Calculated properties

one Sn interstitial in carbon-doped oxide (SiCOH) with one in four bridges being CH2, charge +1, mean over cells' lowest sites; r²SCAN (remark: this method missed its lab check; the glass is a bond-switching model); distance from Sn to its nearest neighbor: 2.36 Å
Si (elemental silicon) [Fd-3m], substitutional Sn on the Si site at the interstitial-type Frank partial dislocation, Burgers vector 1/3⟨111⟩, line along ⟨110⟩, fault plane (111), core structure: 5/7 ring, with every atom fourfold, one defect per 15.4 Å of line; r²SCAN; shortest interatomic distance to Sn at the core in charge state 0: 2.57 Å; q_Löwdin(Sn) at the dislocation core, defect charge q = 0: 0.16 e; separation between the most favourable binding site and the centre of the dislocation core in charge state 0: 3.6 Å; excess Voronoi cell volume in the defect-free core at its preferred segregation site (charge state 0): 10.2 %
SiC (carborundum) [P63mc], Si-site Sn impurity at the basal 90° Shockley partial dislocation with C core, 4H polytype, Burgers vector 1/3⟨1-100⟩, line along ⟨11-20⟩, glide plane (0001), core structure: glide set, with the double-period reconstruction, one defect per 12.3 Å of line; r²SCAN; shortest interatomic distance to Sn at the core in charge state 0: 2.11 Å; q_Löwdin(Sn) at the dislocation core, defect charge q = 0: 1.10 e; separation between the most favourable binding site and the centre of the dislocation core in charge state 0: 3.5 Å; excess Voronoi cell volume in the defect-free core at its preferred segregation site (charge state 0): 6.5 %